Computed values

ordered Hf0.5Ti0.5O2 (space group P2/c, no. 13) by r²SCAN+U → volume per atom 11.1 Å^3/atom
Hg2BeTe3 (space group Cmc21), (100) surface by r²SCAN+rVV10 → electron affinity (semilocal DFT) 4.26 eV, semilocal ionization energy 5.07 eV
α-magnesium silver antimonide by r²SCAN+rVV10 → ΔE for the lowest-energy site swap of two unlike atoms 0.46 eV
Ge1 In2 N4 Zn1 (space group I-42m, no. 121), (102) surface plane by r²SCAN+rVV10 → ionisation energy 5.30 eV
Ca11 O16 Sr4 Zn1 (space group I4/mmm, no. 139), (001) surface plane by r2SCAN → specific surface energy 0.62 J/m2
Ruddlesden-Popper Sr3Fe2O7 by a learned potential, on slabs that it relaxed and DFT didn't → area-weighted surface energy of the Wulff shape (MLIP-relaxed slabs, no DFT relaxation) 0.943 J/m2, percentage area of the dominant form in the equilibrium habit, from slabs optimised with a machine-learned interatomic potential and not DFT 41 %, flatness of the Wulff construction from slabs optimized with a machine-learned interatomic potential and not with DFT 1.32, elongation of the Wulff polyhedron based on surface slabs relaxed by a machine-learned force field instead of DFT 1, sphericity Ψ of the Wulff construction from slabs optimized with a machine-learned interatomic potential and not with DFT 0.86
ordered Mg0.4Cd0.2Zn0.4Se (space group C2, no. 5) by r²SCAN+rVV10 → B_0 57 GPa
Ni5 Si1 (space group P4/mmm, no. 123), (113) surface plane by r2SCAN → specific surface energy 2.01 J/m2
hexagonal dysprosium oxide by HSE06 (remark: 4f levels left out) → calculated E_g (direct) 5.95 eV, calculated SOC-corrected band gap 5.73 eV [measured: Dy2O3 (Ia-3): band gap = 5.0 eV]
SrIrGa3 (space group Cmcm) by r2SCAN → B_0 77 GPa
orthorhombic inverse perovskite Ca3GeO (space group Pnma, no. 62), O-site Cl by the study of a defect (r²SCAN, against HSE06's band edges) → formation energy of the defect with the Fermi level at mid-gap, under growth conditions that favour it 2.03 eV, E_form (lowest-energy defect site, midgap E_F, growth conditions favouring the defect) 2.03 eV
nitrosyl fluoride (space group P212121, no. 19), start: r²SCAN by G₀W₀@r²SCAN → lowest direct r2SCAN+G0W0 bandgap 7.73 eV, ΔE_g (direct minus fundamental, G0W0 from r²SCAN) 0.24 eV
Sc5 Te6 (space group C2/m, no. 12), (10-1) surface plane by r²SCAN+rVV10 → work function φ 3.67 eV
Ca3Al2O6 (space group I4/mmm) by derived from HSE06, and from the study of doping limits (r²SCAN, against HSE06's band edges) → energy difference between the n-type and p-type doping limits 3.22 eV
As4 Ga2 Sr3 (space group C2/c, no. 15) by G0W0 with spin-orbit coupling → calculated band gap 1.60 eV
magnesium oxide (space group Fm-3m, no. 225) by r²SCAN+rVV10 → lowest hole effective mass in any crystal direction 2.22 mₑ, maximum eigenvalue of the hole effective-mass tensor 2.22 mₑ, magnitude of the exchange splitting of the valence band edge 0.00 eV, energy separation to the next band at the valence band maximum 0.00 eV
beta1-Cu3Al, (110) surface plane by the study of adsorption in HSE06+D4 (starting from r²SCAN's structures) → ΔE_ads of S (HSE06-D4) -1.87 eV
NaCaLuF6 (space group Imm2) by r2SCAN → enthalpy of formation -4.03 eV per atom
Cu3 Se1 Te3 V1 (space group R3m, no. 160) by HSE06 → calculated E_g (direct) 1.45 eV
Al4 Cu15 Zn1 (space group P4/mmm, no. 123) by r2SCAN → net magnetization 0.00 μB per atom
ordered Ga0.25Al0.75N (space group Pm, no. 6), (001) surface plane by DD-RSH-CAM, as a correction to r²SCAN → DD-RSH-CAM electron affinity 1.45 eV, ionisation energy of the most stable surface (DD-RSH-CAM) 7.17 eV
In1 O4 Ru1 (space group P2/c, no. 13), (11-1) surface plane by r2SCAN → ionisation energy 6.30 eV
ordered Sr0.5Ca0.5O (space group R-3m, no. 166) by r2SCAN → volume per atom 15.4 Å^3/atom
Ga2 Ge1 O5 (space group Pnma, no. 62) by r2SCAN → enthalpy of formation -1.95 eV per atom